Computed values

## Ga2In3N5 [Cm]
LDA results
remark: doubtful: it includes the strain energy of another functional's geometry
formation energy per atom: -0.4 eV per atom

## Co3Ni4Cu [P2/m]
revTPSS results
remark: doubtful: it includes the strain energy of another functional's geometry
formation energy per atom: 0.1 eV per atom

## GaIn2BiO6 [R3]
PBE results
remark: doubtful: it includes the strain energy of another functional's geometry
formation energy per atom: -1.4 eV per atom

## CdNaO2 [R-3m]
SevenNet-l3i5 (machine-learned potential) results
formation energy per atom: -1.0 eV per atom

## PdY2O4 [I4/mmm]
PBEsol results
formation energy per atom: -2.7 eV per atom

## MnFe2PtNi8 [P4mm]
PBE results
formation energy per atom: -0.1 eV per atom

## cobalt thiophosphate [C2/m]
PBE results
remark: doubtful: it includes the strain energy of another functional's geometry
formation energy per atom: -0.2 eV per atom

## NbTa3S8 [Imm2]
PBE+D3(BJ) results
formation energy per atom: -1.2 eV per atom

## PtHfCa2O6 [C2/m]
PBEsol results
formation energy per atom: -2.6 eV per atom

## PtTiHfSe6 [P3m1]
LDA results
remark: doubtful: it includes the strain energy of another functional's geometry
formation energy per atom: -0.9 eV per atom

## GaSbSe2Te [R3m]
LDA results
formation energy per atom: -0.2 eV per atom

## CdNiPt2 [C2/m]
PBE results
remark: doubtful: it includes the strain energy of another functional's geometry
formation energy per atom: -0.1 eV per atom

## MoZr3N4 [P-6m2]
PET-OMAD-S (machine-learned potential) results
formation energy per atom: -1.5 eV per atom

## NaCrV2O6 [Cmm2]
PBE+U results
formation energy per atom: -2.2 eV per atom

## MoLaKO4 [I4mm]
PBEsol results
remark: doubtful: it includes the strain energy of another functional's geometry
formation energy per atom: -2.4 eV per atom

## 4H-zinc(II) sulfide [P63mc], input structure: variant 2 in space group P63mc
LDA results
remark: doubtful: it includes the strain energy of another functional's geometry
formation energy per atom: -0.9 eV per atom
experiment: ZnS (sphalerite, F-43m): formation enthalpy -204.1 kJ/mol